Ni5Pt4Cu (space group C2/m, monoclinic) was studied in r2SCAN, where its μ_0M_s equals 0.50 T and its DOS spin polarization at EF equals -55 %.

Within r2SCAN, TaFe4Rh (space group F-43m, cubic) is found to have a μ_0M_s of 1.47 T and a DOS spin polarization at EF of -59 %.

Within r2SCAN, Y4ZrRh3 (space group I4/mcm, tetragonal) is found to have a μ_0M_s of 0.034 T and a DOS spin polarization at EF of 10 %.

Tl2NiBr6 (space group Fm-3m) was studied in r2SCAN+U+rVV10, where its μ_0M_s equals 0.003 T and its DOS spin polarization at EF equals 56 %.

Within r2SCAN+U+rVV10, KCaCrCl6 (space group P-31c, trigonal) is found to have a μ_0M_s of 0.14 T.

Within r2SCAN, Hf2Co3Ir (space group R-3m, rhombohedral) is found to have a μ_0M_s of 0.54 T and a DOS spin polarization at EF of -37 %.

MgNiMn3O8 (space group R-3m, rhombohedral) was studied in r2SCAN+U, where its μ_0M_s equals 0.58 T.

Within r2SCAN, GdRuSi (space group P4/nmm, tetragonal) is found to have a μ_0M_s of 1.53 T and a DOS spin polarization at EF of -2 %. Experimentally, it has a saturation moment per atom of 2.3 μB (CeFeSi type, 4 K, approximate, field-oriented free powder, magnetometry).

Within r2SCAN+rVV10, Gd4Sb3 (space group I-43d, cubic) is found to have a μ_0M_s of 1.82 T and a DOS spin polarization at EF of 100 %.

Rb2Sr2NpO6 (space group C2/m, monoclinic) was studied in r2SCAN, where its μ_0M_s equals 0.053 T.

Cu2NiMn3O8 (space group R-3m) was studied in r2SCAN+U, where its μ_0M_s equals 0.57 T and its DOS spin polarization at EF equals 100 %. In the lab, CuNi0.5Mn1.5O4 (alloy, spinel) shows a saturation moment per atom of 0.45 μB (4.2 K).

Fe7Co (space group R-3m, rhombohedral) was studied in r2SCAN, where its μ_0M_s equals 2.56 T and its DOS spin polarization at EF equals -61 %.

Within r2SCAN, Co3Pd3Pt2 (space group Cmmm, orthorhombic) is found to have a μ_0M_s of 0.84 T and a DOS spin polarization at EF of -43 %.

Li2SrNpCl8 (space group P2/m, monoclinic) was studied in r2SCAN+U, where its μ_0M_s equals 0.11 T.

Within r2SCAN, Ca10Ge6F (space group I-42m) is found to have a μ_0M_s of 0.019 T and a DOS spin polarization at EF of -39 %.

CsPb2TiCl8 (space group P-1, triclinic) was studied in r2SCAN+U+rVV10, where its μ_0M_s equals 0.034 T.

Within r2SCAN+rVV10, NaCaNpCl6 (space group P-31c) is found to have a μ_0M_s of 0.18 T.

Within r2SCAN+U, Na2CoGeO4 (space group Pc, monoclinic) is found to have a μ_0M_s of 0.33 T.

La4Sn2O (space group I4/mmm, tetragonal) was studied in r2SCAN, where its μ_0M_s equals 0.085 T and its DOS spin polarization at EF equals 47 %.

La2ScGe2 (space group P4/mbm) was studied in r2SCAN, where its μ_0M_s equals 0.050 T and its DOS spin polarization at EF equals 13 %.

Fe2Pd4Cu3 (space group C2/m) was studied in r2SCAN, where its μ_0M_s equals 0.73 T and its DOS spin polarization at EF equals -43 %.

Ca3UPu2N6 (space group C2/m, monoclinic) was studied in r2SCAN, where its μ_0M_s equals 0.64 T and its DOS spin polarization at EF equals 100 %.

Ti5Mn4Fe (space group P4/mmm) was studied in r2SCAN, where its μ_0M_s equals 0.34 T and its DOS spin polarization at EF equals -63 %.

ScHf4In (space group Cmmm, orthorhombic) was studied in r2SCAN, where its μ_0M_s equals 0.040 T and its DOS spin polarization at EF equals 24 %.